Relaxed structures from a DFT study of these cases:
- a Ge dangling bond (backed by two Si and one Ge) with P in place of the Ge near the interface of SiO2 on relaxed Si0.25Ge0.75(001)
- a Ge dangling bond (backed by two Si and one Ge) near the interface of SiO2 on relaxed Si0.25Ge0.75(001)

They can include metastable forms and reference structures, such as a clean host or a free molecule. Learned potentials proposed many of the starting structures, and made any amorphous part.

A periodic cell (Ge69H3O72PSi66, charge -2), relaxed in r2SCAN:
211
Lattice="11.2212 0 0 0 11.2212 0 0.0683 0.5976 30.4881" pbc="T T T"
O 10.538 5.542 0.074
O 11.11 0.297 0.335
O 5.337 9.266 0.45
O 3.544 11.103 0.424
Ge 6.651 1.138 0.515
Ge 1.649 7.4 0.502
Si 4.793 4.798 0.728
Si 6.666 6.36 0.709
Si 0.945 1.461 0.807
Si 10.064 10.35 0.838
Si 9.617 4.47 0.885
Si 5.878 8.341 1.703
Si 2.74 0.362 1.811
Ge 5.66 2.916 1.927
Ge 2.9 5.789 1.874
Ge 8.33 0.161 2.039
Ge 0.082 8.633 1.962
Ge 11.034 3.019 2.097
Ge 8.295 5.734 2.311
Ge 4.15 1.593 3.323
Ge 1.44 4.382 3.334
Ge 4.296 7.244 3.278
Ge 7.027 9.787 3.321
Ge 1.571 10.013 3.311
Ge 9.846 7.256 3.422
Ge 9.697 1.582 3.518
Ge 7 4.177 3.587
Ge 0.028 0.13 4.742
Si 2.818 3 4.748
Si 2.913 8.61 4.739
Ge 5.579 11.299 4.672
Ge 5.564 5.733 4.788
Ge 0.025 5.769 4.77
Si 8.466 8.598 4.82
Si 8.43 2.929 4.991
Ge 1.437 1.583 6.135
Ge 1.467 7.215 6.111
Ge 6.983 1.473 6.187
Si 4.167 4.353 6.165
Si 9.861 4.364 6.208
Ge 7.061 7.148 6.153
Si 4.232 9.962 6.155
Si 9.846 9.969 6.157
Ge 5.644 8.597 7.53
Ge 0.037 2.979 7.567
Ge 5.584 2.954 7.555
Ge 2.825 5.774 7.555
Ge 8.47 5.755 7.59
Ge 0.027 8.59 7.552
Ge 8.466 11.341 7.574
Ge 2.849 11.363 7.553
Ge 4.201 1.576 9.024
Ge 9.846 1.572 8.991
Ge 7.053 4.319 8.994
Ge 1.443 4.365 9.005
Ge 4.236 7.199 8.969
Ge 9.84 7.2 9.018
Ge 1.454 9.954 9.009
Ge 7.058 9.95 8.999
Si 2.856 3.015 10.408
Si 8.485 2.966 10.391
Ge 11.228 5.747 10.413
Ge 5.626 5.757 10.377
Si 2.874 8.583 10.391
Si 8.445 8.596 10.403
Ge 0.037 11.375 10.408
Ge 5.654 11.386 10.405
Si 4.248 9.967 11.747
Ge 1.463 1.623 11.786
Ge 7.108 1.594 11.81
Si 9.832 4.333 11.785
Si 4.225 4.39 11.788
Ge 1.481 7.15 11.77
Ge 7.046 7.182 11.775
Si 9.822 9.967 11.753
Ge 11.206 8.546 13.086
Ge 2.906 11.393 13.126
Ge 0.046 3.03 13.213
Ge 5.681 3.07 13.154
Ge 8.445 5.73 13.162
Ge 5.613 8.583 13.174
Ge 8.518 11.384 13.218
Ge 2.852 5.736 13.254
Ge 1.396 9.983 14.422
Ge 4.345 1.609 14.539
Ge 9.877 7.091 14.568
Ge 7.106 9.903 14.591
Ge 9.895 1.625 14.666
Ge 7.008 4.468 14.692
Ge 4.161 7.261 14.674
Ge 1.475 4.318 14.764
Si 8.561 8.523 15.948
Si 8.435 3.031 15.992
Si 2.736 8.764 15.968
Ge 0.147 11.349 16.014
Ge 5.69 11.336 15.96
Si 2.934 2.816 16.069
Ge 5.59 5.949 16.14
Ge 0.085 5.864 16.165
Si 10.344 9.51 17.135
P 3.849 10.358 17.149
Si 2.194 0.73 17.15
Si 7.194 1.53 17.31
Si 0.9 7.914 17.294
Si 4.297 4.3 17.366
Si 7.091 7.399 17.433
Ge 9.904 4.255 17.505
H 10.912 3.207 18.01
O 8.404 0.893 18.275
O 6.515 8.586 18.441
Si 5.603 2.712 18.532
O 3.312 5.06 18.501
O 7.728 6.311 18.462
O 9.889 9.939 18.676
O 1.972 0.752 18.81
O 1.09 7.77 18.954
O 4.435 1.711 19.117
Si 8.909 5.558 19.263
Si 8.996 11.089 19.37
Si 2.377 4.619 19.744
O 0.907 5.265 19.658
Si 2.959 1.617 19.751
O 2.213 3.038 19.837
O 6.397 3.257 19.845
O 9.977 6.681 19.786
Si 6.64 9.184 19.934
Si 0.358 6.757 19.976
O 7.696 10.4 20.067
O 9.955 0.629 20.467
O 5.184 9.698 20.465
O 8.213 4.934 20.613
Si 6.762 4.314 20.983
O 5.587 5.43 21.038
O 7.121 8.023 20.988
O 3.175 1.059 21.244
O 2.996 5.089 21.158
O 3.947 7.504 21.254
O 0.693 7.179 21.5
Si 4.218 5.97 21.689
Si 4.395 8.994 21.698
Si 10.545 11.466 21.932
O 3.104 9.834 22.169
O 10.04 9.95 22.158
O 0.932 11.452 22.195
O 6.832 3.502 22.373
Si 2.542 11.348 22.381
Si 6.907 8 22.592
O 5.505 8.788 22.898
O 9.89 1.233 23.028
Si 0.496 6.912 23.072
O 6.873 6.486 23.151
O 4.206 5.835 23.305
O 11.013 5.487 23.371
O 8.118 8.685 23.37
Si 9.64 9.146 23.487
O 10.723 7.995 23.725
O 3.081 0.609 23.835
O 1.911 7.003 23.833
Si 6.549 3.055 23.89
O 5.173 2.227 24.044
O 7.698 2.013 24.341
Si 9.31 1.955 24.347
O 9.843 3.456 24.349
Si 3.198 6.295 24.487
Si 10.127 4.998 24.632
Si 7.157 5.925 24.648
O 6.547 4.423 24.782
O 8.759 5.84 24.816
O 9.641 10.082 24.768
Si 4.075 1.368 24.868
O 2.785 4.99 25.331
O 3.923 7.367 25.447
O 9.782 1.222 25.713
O 3.182 2.424 25.692
O 6.519 6.986 25.706
O 4.772 11.578 25.941
O 10.968 5.151 25.994
Si 10.202 10.908 25.997
O 0.595 10.779 26.092
Si 3.209 3.865 26.402
Si 5.181 7.579 26.444
O 5.212 9.149 26.854
O 4.647 4.188 27.055
Si 4.499 10.575 27.206
O 9.566 10.29 27.349
O 2.888 10.425 27.325
Si 1.409 11.022 27.48
O 2.179 3.839 27.619
Si 10.722 5.075 27.585
O 1.32 1.376 27.784
O 5 6.699 27.788
O 9.213 5.566 27.92
O 10.931 3.547 28.127
Si 5.23 5.146 28.218
O 6.793 4.74 28.308
O 0.573 6.086 28.265
Si 1.165 2.859 28.385
O 0.626 10.225 28.649
O 5.011 11.146 28.644
Si 10.288 9.741 28.695
O 10.335 8.141 28.84
Si 8.061 5.412 29.048
Si 0.171 7.073 29.501
O 4.511 4.942 29.647
H 7.396 2.272 29.743
O 7.524 6.813 29.705
O 1.543 2.82 29.942
O 9.48 10.368 29.933
O 8.657 4.451 30.225
Si 5.077 11.316 30.291
H 2.71 9.016 30.426

A periodic cell (Ge69H3O72PSi66, charge -1, net moment 1 μB), relaxed in r2SCAN:
211
Lattice="11.2212 0 0 0 11.2212 0 0.0683 0.5976 30.4881" pbc="T T T"
O 10.563 5.547 0.092
O 11.127 0.306 0.345
O 3.561 11.115 0.433
Ge 6.665 1.157 0.508
Ge 1.664 7.411 0.492
O 5.357 9.283 0.454
Si 4.794 4.807 0.719
Si 6.673 6.37 0.72
Si 0.959 1.475 0.808
Si 10.074 10.362 0.832
Si 9.627 4.48 0.889
Si 5.881 8.358 1.711
Si 2.753 0.371 1.815
Ge 5.667 2.926 1.93
Ge 2.905 5.802 1.875
Ge 8.338 0.174 2.037
Ge 0.093 8.638 1.961
Ge 11.043 3.026 2.104
Ge 8.305 5.742 2.317
Ge 4.163 1.598 3.328
Ge 1.448 4.394 3.334
Ge 4.299 7.256 3.284
Ge 7.037 9.804 3.324
Ge 1.578 10.021 3.313
Ge 9.856 7.264 3.422
Ge 9.705 1.589 3.52
Ge 7.009 4.186 3.589
Ge 0.036 0.134 4.746
Si 2.916 8.619 4.744
Ge 5.583 11.303 4.685
Si 2.825 3.004 4.753
Ge 5.569 5.741 4.792
Ge 0.028 5.777 4.776
Si 8.474 8.606 4.823
Si 8.435 2.936 4.993
Ge 1.439 1.59 6.137
Ge 1.472 7.22 6.118
Ge 6.991 1.481 6.19
Si 4.173 4.359 6.17
Si 9.862 4.373 6.21
Ge 7.065 7.159 6.151
Si 4.231 9.969 6.162
Si 9.854 9.975 6.165
Ge 5.641 8.597 7.537
Ge 2.849 0.152 7.558
Ge 0.036 2.982 7.571
Ge 5.589 2.958 7.556
Ge 2.825 5.774 7.56
Ge 8.467 5.761 7.59
Ge 0.031 8.593 7.557
Ge 8.467 11.343 7.578
Ge 4.207 1.583 9.026
Ge 9.846 1.573 8.993
Ge 7.054 4.324 8.994
Ge 1.444 4.364 9.006
Ge 4.233 7.197 8.973
Ge 9.841 7.2 9.016
Ge 1.453 9.962 9.011
Ge 7.058 9.952 9.001
Si 2.853 3.014 10.41
Si 8.482 2.966 10.39
Ge 11.225 5.742 10.412
Ge 5.62 5.755 10.378
Si 2.868 8.581 10.392
Si 8.443 8.594 10.401
Ge 0.028 11.374 10.416
Ge 5.652 11.383 10.407
Si 4.247 9.963 11.749
Ge 1.464 1.619 11.787
Ge 7.104 1.595 11.806
Si 9.83 4.329 11.786
Si 4.221 4.39 11.789
Ge 1.471 7.149 11.769
Ge 7.045 7.178 11.772
Si 9.812 9.965 11.757
Ge 11.196 8.54 13.086
Ge 2.905 11.389 13.127
Ge 0.039 3.018 13.219
Ge 5.676 3.066 13.153
Ge 8.44 5.726 13.158
Ge 5.606 8.574 13.176
Ge 8.503 11.376 13.221
Ge 2.843 5.736 13.253
Ge 1.396 9.971 14.41
Ge 4.342 1.607 14.539
Ge 9.866 7.086 14.564
Ge 7.09 9.9 14.595
Ge 9.885 1.613 14.665
Ge 7.008 4.462 14.689
Ge 4.159 7.248 14.673
Ge 1.468 4.317 14.76
Si 8.543 8.519 15.944
Si 8.431 3.02 15.995
Si 2.735 8.751 15.954
Ge 0.139 11.338 15.993
Ge 5.68 11.335 15.966
Si 2.927 2.819 16.061
Ge 5.582 5.934 16.142
Ge 0.069 5.845 16.159
Si 2.176 0.739 17.137
Si 10.336 9.507 17.127
P 3.835 10.348 17.142
Si 7.191 1.522 17.317
Si 0.896 7.893 17.282
Si 4.291 4.292 17.372
Si 7.081 7.387 17.431
Ge 9.904 4.235 17.508
H 10.916 3.186 17.998
O 8.406 0.88 18.264
O 7.733 6.291 18.439
O 6.502 8.566 18.438
Si 5.591 2.695 18.541
O 3.305 5.056 18.495
O 9.889 9.93 18.667
O 1.951 0.748 18.791
O 1.078 7.749 18.937
O 4.415 1.681 19.078
Si 8.903 5.542 19.259
Si 8.994 11.078 19.37
Si 2.948 1.6 19.739
Si 2.375 4.61 19.744
O 0.902 5.25 19.651
O 2.217 3.029 19.822
O 9.972 6.665 19.772
O 6.361 3.234 19.866
Si 6.632 9.171 19.933
Si 0.353 6.741 19.973
O 7.689 10.388 20.051
O 9.95 0.621 20.462
O 5.176 9.688 20.459
O 8.201 4.911 20.595
Si 6.749 4.304 20.989
O 5.584 5.429 21.034
O 7.12 8.015 20.985
O 3.173 1.042 21.226
O 2.995 5.079 21.154
O 3.937 7.498 21.249
O 0.688 7.167 21.493
Si 4.214 5.967 21.688
Si 4.388 8.987 21.697
Si 10.541 11.465 21.932
O 3.1 9.83 22.169
O 10.04 9.947 22.155
O 0.929 11.456 22.189
O 6.834 3.505 22.382
Si 2.539 11.345 22.378
Si 6.906 7.997 22.591
O 5.5 8.78 22.892
O 9.882 1.233 23.024
Si 0.495 6.904 23.068
O 6.878 6.483 23.15
O 4.207 5.834 23.302
O 11.017 5.479 23.371
O 8.114 8.692 23.365
Si 9.64 9.142 23.483
O 10.718 7.986 23.713
O 3.081 0.615 23.826
O 1.912 7.001 23.826
Si 6.549 3.057 23.9
O 5.17 2.233 24.048
O 7.697 2.013 24.348
Si 9.309 1.953 24.348
O 9.845 3.453 24.356
Si 3.2 6.298 24.484
Si 10.129 4.995 24.634
Si 7.161 5.927 24.65
O 6.548 4.426 24.79
O 8.763 5.84 24.819
O 9.653 10.072 24.769
Si 4.072 1.371 24.866
O 2.793 4.996 25.334
O 3.926 7.375 25.44
O 9.785 1.216 25.711
O 3.177 2.424 25.695
O 6.522 6.992 25.704
O 4.768 11.58 25.94
O 10.969 5.154 25.997
Si 10.209 10.904 25.995
O 0.603 10.781 26.1
Si 3.211 3.866 26.401
Si 5.183 7.586 26.438
O 5.211 9.153 26.861
O 4.65 4.181 27.06
Si 4.504 10.582 27.208
O 9.571 10.286 27.348
O 2.894 10.438 27.348
Si 1.412 11.029 27.489
O 2.179 3.846 27.618
Si 10.725 5.084 27.587
O 1.313 1.381 27.798
O 4.999 6.702 27.782
O 9.219 5.585 27.931
O 10.933 3.56 28.142
Si 5.232 5.151 28.211
O 6.797 4.751 28.318
O 0.577 6.098 28.266
Si 1.167 2.868 28.387
O 5.027 11.158 28.646
Si 10.292 9.747 28.695
O 0.63 10.226 28.658
O 10.335 8.149 28.866
Si 8.064 5.426 29.052
Si 0.177 7.077 29.503
O 4.515 4.951 29.645
H 7.416 2.298 29.745
O 7.526 6.825 29.719
O 1.553 2.834 29.946
O 9.485 10.385 29.932
O 8.662 4.468 30.233
Si 5.09 11.33 30.288
H 2.73 9.029 30.433

A periodic cell (Ge69H3O72PSi66), relaxed in r2SCAN:
211
Lattice="11.2212 0 0 0 11.2212 0 0.0683 0.5976 30.4881" pbc="T T T"
O 10.588 5.549 0.107
O 11.14 0.316 0.355
O 3.576 11.126 0.44
Ge 6.678 1.172 0.502
Ge 1.676 7.421 0.483
O 5.374 9.3 0.463
Si 4.798 4.819 0.714
Si 6.682 6.381 0.725
Si 0.971 1.488 0.809
Si 10.084 10.372 0.826
Si 9.637 4.489 0.891
Si 5.885 8.371 1.718
Si 2.764 0.38 1.817
Ge 5.675 2.936 1.929
Ge 2.911 5.815 1.874
Ge 8.346 0.186 2.035
Ge 0.103 8.644 1.958
Ge 11.053 3.034 2.111
Ge 8.315 5.75 2.32
Ge 4.177 1.604 3.328
Ge 1.46 4.406 3.333
Ge 4.303 7.265 3.288
Ge 7.05 9.819 3.326
Ge 1.586 10.027 3.313
Ge 9.866 7.271 3.42
Ge 9.715 1.594 3.523
Ge 7.018 4.193 3.589
Si 2.919 8.626 4.747
Ge 5.59 11.307 4.692
Ge 0.044 0.135 4.75
Si 2.833 3.005 4.757
Ge 5.575 5.746 4.793
Ge 0.034 5.785 4.779
Si 8.483 8.611 4.826
Si 8.442 2.942 4.992
Ge 1.444 1.594 6.138
Ge 1.478 7.225 6.124
Ge 7.069 7.167 6.148
Ge 7 1.487 6.191
Si 4.181 4.363 6.175
Si 9.866 4.382 6.208
Si 4.233 9.977 6.164
Si 9.861 9.978 6.173
Ge 5.64 8.595 7.542
Ge 2.851 0.161 7.561
Ge 0.037 2.983 7.573
Ge 5.595 2.96 7.556
Ge 2.826 5.774 7.563
Ge 8.466 5.766 7.587
Ge 0.035 8.594 7.563
Ge 8.468 11.344 7.581
Ge 4.214 1.587 9.026
Ge 9.846 1.573 8.993
Ge 7.056 4.33 8.991
Ge 1.445 4.363 9.006
Ge 4.231 7.195 8.975
Ge 9.841 7.198 9.014
Ge 1.454 9.97 9.01
Ge 7.06 9.952 9.002
Si 2.853 3.012 10.411
Si 8.48 2.966 10.388
Ge 11.224 5.737 10.411
Ge 5.616 5.754 10.379
Si 2.864 8.578 10.394
Si 8.442 8.591 10.401
Ge 5.651 11.378 10.41
Ge 11.24 11.373 10.422
Ge 1.464 1.616 11.788
Ge 7.101 1.597 11.8
Si 9.828 4.325 11.787
Si 4.218 4.39 11.789
Ge 1.461 7.148 11.768
Ge 7.043 7.173 11.769
Si 4.246 9.959 11.752
Si 9.802 9.962 11.762
Ge 11.186 8.534 13.088
Ge 2.904 11.387 13.129
Ge 0.032 3.006 13.225
Ge 5.673 3.063 13.153
Ge 8.435 5.72 13.155
Ge 5.599 8.565 13.178
Ge 8.488 11.368 13.225
Ge 2.835 5.736 13.252
Ge 1.395 9.962 14.399
Ge 4.338 1.607 14.538
Ge 9.855 7.08 14.562
Ge 7.074 9.898 14.598
Ge 9.874 1.601 14.665
Ge 7.009 4.456 14.688
Ge 4.158 7.235 14.673
Ge 1.461 4.318 14.755
Si 8.524 8.514 15.941
Si 2.734 8.738 15.941
Si 8.427 3.008 16.003
Ge 0.129 11.329 15.974
Ge 5.668 11.335 15.972
Si 2.921 2.827 16.053
Ge 5.576 5.92 16.147
Ge 0.051 5.825 16.156
Si 2.156 0.753 17.124
Si 10.324 9.504 17.12
P 3.82 10.339 17.134
Si 7.186 1.511 17.326
Si 0.892 7.871 17.271
Si 4.284 4.286 17.379
Si 7.072 7.376 17.432
Ge 9.903 4.214 17.517
H 10.922 3.165 17.99
O 8.408 0.867 18.256
O 7.738 6.272 18.416
O 6.491 8.55 18.437
Si 5.581 2.681 18.55
O 3.297 5.055 18.491
O 9.887 9.922 18.659
O 1.932 0.747 18.773
O 1.065 7.733 18.921
O 4.397 1.657 19.046
Si 8.897 5.529 19.259
Si 8.991 11.068 19.372
O 0.896 5.24 19.644
Si 2.935 1.588 19.729
Si 2.371 4.604 19.745
O 2.217 3.022 19.807
O 9.966 6.654 19.76
O 6.334 3.218 19.88
Si 6.623 9.16 19.934
Si 0.347 6.729 19.971
O 7.681 10.377 20.036
O 9.947 0.613 20.457
O 5.168 9.678 20.453
O 8.188 4.895 20.583
Si 6.736 4.296 20.996
O 5.578 5.427 21.029
O 7.117 8.007 20.983
O 3.166 1.028 21.211
O 2.992 5.072 21.152
O 3.928 7.493 21.244
O 0.685 7.158 21.486
Si 4.209 5.964 21.689
Si 4.38 8.981 21.696
Si 10.537 11.463 21.933
O 3.094 9.826 22.168
O 10.037 9.944 22.151
O 0.925 11.457 22.185
O 6.833 3.506 22.389
Si 2.535 11.341 22.376
Si 6.904 7.994 22.593
O 5.496 8.774 22.887
O 9.873 1.231 23.02
O 6.88 6.48 23.149
Si 0.494 6.898 23.065
O 4.204 5.832 23.301
O 11.02 5.472 23.37
O 8.109 8.697 23.363
Si 9.638 9.138 23.481
O 10.712 7.977 23.703
O 3.081 0.621 23.819
O 1.912 7.001 23.82
Si 6.548 3.058 23.909
O 5.168 2.236 24.05
Si 9.307 1.95 24.35
O 7.697 2.015 24.354
O 9.85 3.449 24.36
Si 3.201 6.303 24.484
Si 10.13 4.991 24.633
Si 7.163 5.928 24.651
O 6.546 4.429 24.795
O 8.765 5.837 24.819
O 9.666 10.064 24.768
Si 4.068 1.374 24.865
O 2.798 5.003 25.34
O 3.929 7.384 25.434
O 9.787 1.21 25.71
O 3.173 2.426 25.695
O 6.525 6.997 25.703
O 4.763 11.582 25.94
O 10.971 5.155 25.998
Si 10.215 10.901 25.994
O 0.609 10.784 26.109
Si 3.213 3.868 26.401
Si 5.184 7.592 26.434
O 5.212 9.157 26.866
O 4.653 4.176 27.065
Si 4.508 10.587 27.21
O 9.575 10.28 27.348
O 2.899 10.446 27.368
Si 1.415 11.034 27.498
O 2.181 3.851 27.619
Si 10.729 5.092 27.586
O 1.31 1.385 27.814
O 4.999 6.705 27.778
O 9.226 5.599 27.938
O 10.936 3.572 28.153
Si 5.235 5.156 28.207
O 6.801 4.761 28.326
O 0.581 6.108 28.265
Si 1.169 2.877 28.39
O 5.04 11.167 28.649
Si 10.293 9.751 28.696
O 0.632 10.227 28.667
O 10.333 8.155 28.89
Si 8.069 5.438 29.054
Si 0.182 7.081 29.504
O 4.52 4.961 29.646
H 7.438 2.32 29.749
O 7.531 6.837 29.727
O 9.488 10.4 29.932
O 1.56 2.849 29.951
O 8.669 4.483 30.24
Si 5.101 11.341 30.285
H 2.748 9.041 30.442

A periodic cell (Ge69H3O72PSi66), relaxed in HSE06:
211
Lattice="11.2212 0 0 0 11.2212 0 0.0683 0.5976 30.4881" pbc="T T T"
O 10.57 5.565 0.12
O 11.136 0.307 0.375
Ge 6.678 1.167 0.502
Ge 1.671 7.415 0.493
O 5.376 9.293 0.468
O 3.584 11.116 0.455
Si 4.799 4.824 0.732
Si 6.682 6.378 0.747
Si 0.97 1.48 0.805
Si 10.084 10.363 0.837
Si 9.633 4.495 0.903
Si 5.883 8.37 1.726
Si 2.763 0.379 1.819
Ge 5.675 2.931 1.931
Ge 2.909 5.815 1.887
Ge 8.344 0.184 2.038
Ge 0.105 8.639 1.971
Ge 11.058 3.035 2.11
Ge 8.315 5.751 2.34
Ge 4.174 1.606 3.333
Ge 1.461 4.403 3.342
Ge 4.301 7.269 3.294
Ge 7.05 9.817 3.332
Ge 1.586 10.03 3.318
Ge 9.867 7.273 3.433
Ge 9.714 1.596 3.521
Ge 7.014 4.185 3.595
Ge 0.043 0.137 4.75
Ge 5.588 11.306 4.691
Si 2.834 3.006 4.764
Ge 5.574 5.746 4.793
Ge 0.035 5.783 4.785
Si 2.921 8.631 4.753
Si 8.482 8.612 4.835
Si 8.444 2.94 4.996
Ge 1.444 1.594 6.14
Ge 1.48 7.226 6.126
Ge 6.999 1.485 6.191
Si 4.181 4.364 6.176
Si 9.865 4.381 6.211
Ge 7.069 7.166 6.15
Si 4.233 9.979 6.168
Si 9.863 9.981 6.175
Ge 5.64 8.596 7.542
Ge 2.851 0.163 7.563
Ge 0.037 2.983 7.574
Ge 5.596 2.962 7.555
Ge 2.828 5.775 7.564
Ge 8.466 5.766 7.589
Ge 0.035 8.597 7.564
Ge 8.469 11.345 7.582
Ge 4.214 1.591 9.027
Ge 9.846 1.575 8.994
Ge 7.056 4.33 8.992
Ge 1.447 4.364 9.006
Ge 4.231 7.198 8.976
Ge 9.841 7.201 9.015
Ge 1.455 9.971 9.012
Ge 7.061 9.952 9.002
Si 2.854 3.015 10.412
Si 8.482 2.969 10.387
Ge 11.225 5.739 10.409
Ge 5.617 5.756 10.377
Si 2.864 8.58 10.395
Si 8.442 8.592 10.402
Ge 5.652 11.38 10.408
Ge 11.241 11.376 10.422
Si 4.247 9.96 11.748
Ge 1.465 1.618 11.788
Ge 7.102 1.599 11.797
Si 9.829 4.328 11.783
Si 4.219 4.394 11.786
Ge 1.463 7.15 11.766
Ge 7.043 7.175 11.77
Si 9.802 9.965 11.759
Ge 5.675 3.067 13.147
Ge 11.184 8.536 13.083
Ge 2.908 11.387 13.125
Ge 0.032 3.011 13.221
Ge 2.838 5.74 13.25
Ge 8.436 5.721 13.152
Ge 5.597 8.569 13.178
Ge 8.488 11.37 13.221
Ge 1.397 9.961 14.392
Ge 4.34 1.61 14.53
Ge 9.853 7.085 14.56
Ge 7.074 9.903 14.596
Ge 9.873 1.604 14.659
Ge 1.461 4.325 14.75
Ge 7.011 4.455 14.684
Ge 4.155 7.242 14.676
Si 8.524 8.52 15.938
Si 2.728 8.745 15.943
Si 2.921 2.83 16.038
Si 8.429 3.007 15.999
Ge 0.134 11.333 15.957
Ge 5.664 11.341 15.968
Ge 0.049 5.831 16.148
Ge 5.58 5.92 16.14
Si 2.159 0.762 17.106
Si 10.327 9.515 17.109
P 3.814 10.353 17.122
Si 7.184 1.517 17.325
Si 0.884 7.875 17.27
Si 4.282 4.283 17.364
Si 7.078 7.372 17.427
Ge 9.914 4.209 17.505
H 10.932 3.158 17.976
O 8.393 0.879 18.269
O 7.761 6.268 18.392
O 6.493 8.533 18.439
Si 5.567 2.679 18.537
O 3.298 5.05 18.474
O 9.89 9.948 18.64
O 1.922 0.765 18.752
O 1.042 7.727 18.919
O 4.384 1.646 19.007
Si 8.9 5.512 19.247
Si 8.99 11.074 19.369
O 0.906 5.236 19.632
Si 2.934 1.589 19.71
Si 2.381 4.607 19.734
O 2.233 3.027 19.807
O 9.965 6.624 19.773
O 6.284 3.215 19.883
Si 6.627 9.154 19.929
Si 0.344 6.715 19.971
O 7.689 10.364 20.025
O 5.175 9.678 20.442
O 9.942 0.611 20.462
O 8.173 4.862 20.55
Si 6.724 4.284 20.988
O 5.584 5.428 21.05
O 7.115 8.009 20.985
O 3.003 5.088 21.131
O 3.173 1.025 21.187
O 3.945 7.502 21.253
O 0.682 7.136 21.487
Si 4.212 5.972 21.691
Si 4.392 8.993 21.692
Si 10.548 11.474 21.934
O 3.107 9.84 22.162
O 10.058 9.96 22.17
O 0.937 11.471 22.169
O 6.839 3.492 22.377
Si 2.545 11.353 22.362
Si 6.906 8.01 22.592
O 5.507 8.801 22.881
O 9.896 1.245 23.021
Si 0.489 6.892 23.067
O 6.874 6.503 23.159
O 4.184 5.833 23.299
O 8.115 8.712 23.349
O 11.013 5.471 23.381
Si 9.643 9.143 23.484
O 10.707 7.974 23.692
O 3.088 0.638 23.803
O 1.9 6.998 23.83
Si 6.559 3.053 23.898
O 5.196 2.21 24.045
O 7.72 2.032 24.349
Si 9.328 1.952 24.354
O 9.886 3.441 24.39
Si 3.192 6.305 24.488
Si 10.129 4.991 24.645
Si 7.153 5.926 24.649
O 6.533 4.429 24.774
O 8.751 5.815 24.815
O 9.66 10.041 24.788
Si 4.08 1.373 24.857
O 2.802 5.01 25.352
O 3.928 7.384 25.433
O 9.787 1.194 25.707
O 3.201 2.441 25.68
O 6.518 6.987 25.707
O 4.749 11.575 25.941
O 10.954 5.182 26.012
Si 10.21 10.888 26.002
O 0.602 10.765 26.114
Si 3.22 3.871 26.405
Si 5.181 7.59 26.434
O 5.208 9.155 26.864
O 4.648 4.184 27.088
Si 4.501 10.581 27.212
O 9.572 10.284 27.361
O 2.895 10.438 27.371
Si 1.411 11.024 27.496
O 2.178 3.834 27.611
Si 10.72 5.088 27.597
O 1.307 1.376 27.796
O 4.998 6.709 27.779
O 9.22 5.589 27.961
O 10.933 3.562 28.135
Si 5.231 5.167 28.223
O 6.793 4.765 28.349
O 0.574 6.091 28.288
Si 1.163 2.864 28.376
Si 10.295 9.749 28.702
O 0.631 10.229 28.67
O 5.032 11.156 28.652
O 10.342 8.154 28.881
Si 8.063 5.437 29.076
Si 0.174 7.077 29.512
H 7.434 2.319 29.748
O 4.518 4.987 29.662
O 7.527 6.832 29.75
O 1.544 2.829 29.937
O 9.495 10.386 29.944
O 8.664 4.482 30.259
Si 5.1 11.33 30.288
H 2.744 9.032 30.447
